Computed values

compound & space group & method & result \\
\hline
monoclinic Cu1 Ga3 Zn1 & C2/m, monoclinic & r²SCAN & mean Bader basin volume (Cu) 14.5 Å³; mean Bader basin volume (Zn) 15.6 Å³; mean Bader basin volume (Ga) 17.4 Å³ \\
orthorhombic B1 Ga1 O4 Sr1 & Pccn, orthorhombic & r²SCAN & mean Bader basin volume (Sr) 17.2 Å³; mean Bader basin volume (Ga) 8.8 Å³; mean Bader basin volume (B) 1.7 Å³; mean Bader basin volume (O) 17.2 Å³ \\
monoclinic As4 Hf1 Pd4 Ti1 Zr1 & Pm, monoclinic & r²SCAN & mean Bader basin volume (Hf) 13.8 Å³; mean Bader basin volume (Zr) 13.7 Å³; mean Bader basin volume (Ti) 11.0 Å³; mean Bader basin volume (Pd) 18.1 Å³; mean Bader basin volume (As) 20.9 Å³ \\
orthorhombic In9 Nd11 Ni4 & Cmmm, orthorhombic & r²SCAN & mean Bader basin volume (Nd) 22.6 Å³; mean Bader basin volume (Ni) 21.1 Å³; mean Bader basin volume (In) 31.6 Å³ \\
beta′-molybdenum trioxide & P21/c, monoclinic & r²SCAN & mean Bader basin volume (Mo) 9.1 Å³; mean Bader basin volume (O) 14.6 Å³ \\
tetragonal In3 Mg1 Pt12 & P4/mmm, tetragonal & r²SCAN & mean Bader basin volume (Mg) 4.9 Å³; mean Bader basin volume (Pt) 17.6 Å³; mean Bader basin volume (In) 12.7 Å³ \\
tetragonal Sb1 Tm1 Zr1 & I4/mmm, tetragonal & r²SCAN & mean Bader basin volume (Tm) 18.1 Å³; mean Bader basin volume (Zr) 20.1 Å³; mean Bader basin volume (Sb) 35.8 Å³ \\
orthorhombic In4 Na2 Pd1 Pt1 & Amm2, orthorhombic & r²SCAN & mean Bader basin volume (Na) 9.3 Å³; mean Bader basin volume (Pd) 25.5 Å³; mean Bader basin volume (Pt) 28.8 Å³; mean Bader basin volume (In) 25.7 Å³ \\